Task: estimate the RPBE result for CdHg2S3 [No. 44].
Answer: Voigt–Reuss–Hill shear modulus 17.96 GPa, Young's modulus (Voigt–Reuss–Hill average) 48.85 GPa, Poisson's ratio νH in the Hill approximation 0.360, isotropic aggregate VP 3.620 km s⁻¹ and aggregate shear-wave velocity VS 1.694 km s⁻¹

Q: What does EAM (force field) give for Ta2W3 [No. 12]?
A: The Voigt–Reuss–Hill shear modulus is 114.4 GPa, the Young's modulus (Voigt–Reuss–Hill average) is 299.0 GPa, the Poisson's ratio νH in the Hill approximation is 0.307, the isotropic aggregate VP is 4.740 km s⁻¹, the aggregate shear-wave velocity VS is 2.502 km s⁻¹ and the Debye temperature from elastic constants is 326.4 K.
Measurements on Ta0.40W0.60 (alloy, A2 (bcc), Im-3m) find a Debye temperature of 317 K (calorimetric, low-temperature limit). Measurements on Ta0.4W0.6 (alloy, Im-3m) find a Young's modulus of 290 GPa (polycrystal, powder metallurgy, read from smoothed curve).

Task: estimate the SevenNet-l3i5 (machine-learned potential) result for Cu2SnS3 [Cm] (Cm order).
Answer: Voigt–Reuss–Hill shear modulus 17.08 GPa, Young's modulus (Voigt–Reuss–Hill average) 47.15 GPa, highest zone-center phonon frequency of the computed cell 306.1 cm-1, energy per atom referenced to the Cc atomic arrangement 50.64 meV atom⁻¹, Poisson's ratio νH in the Hill approximation 0.380 and isotropic aggregate VP 4.388 km s⁻¹
In the lab, Cu2SnS3 (high-temperature cubic, F-43m) shows a longitudinal speed of sound of 4.95 km/s (polycrystal, ultrasonic).

Task: estimate the MACE-MPA-0 (machine-learned potential) result for ScSn3Ge4 [No. 221].
Answer: Voigt–Reuss–Hill shear modulus 11.86 GPa, Young's modulus (Voigt–Reuss–Hill average) 33.34 GPa, elastic stiffness coefficient c11 120.4 GPa, elastic stiffness coefficient c12 28.21 GPa and elastic stiffness coefficient c44 2.39 GPa

Task: estimate the PET-OMat-S (machine-learned potential) result for K2CdZnAs2 [No. 187].
Answer: Voigt–Reuss–Hill shear modulus 18.10 GPa, Young's modulus (Voigt–Reuss–Hill average) 44.44 GPa, elastic stiffness coefficient c11 80.36 GPa, elastic stiffness coefficient c12 29.56 GPa, elastic stiffness coefficient c13 5.98 GPa and elastic stiffness coefficient c33 33.61 GPa

Q: What does PBE give for Sc2InYN4 [No. 65]?
A: The Voigt–Reuss–Hill shear modulus is 110.0 GPa and the Young's modulus (Voigt–Reuss–Hill average) is 273.1 GPa.

Q: What does PBEsol give for SnGeSeTe [No. 123]?
A: The Voigt–Reuss–Hill shear modulus is 33.17 GPa, the Young's modulus (Voigt–Reuss–Hill average) is 81.95 GPa, the elastic stiffness coefficient c11 is 92.34 GPa, the elastic stiffness coefficient c12 is 54.17 GPa, the elastic stiffness coefficient c13 is 4.86 GPa and the elastic stiffness coefficient c33 is 151.7 GPa.

Task: estimate the PET-MAD-S 1.6 (machine-learned potential) result for Zr3GeO8 [No. 47].
Answer: Voigt–Reuss–Hill shear modulus 96.55 GPa, Young's modulus (Voigt–Reuss–Hill average) 251.8 GPa, Poisson's ratio νH in the Hill approximation 0.304, isotropic aggregate VP 7.928 km s⁻¹, aggregate shear-wave velocity VS 4.209 km s⁻¹ and Debye temperature from elastic constants 611.0 K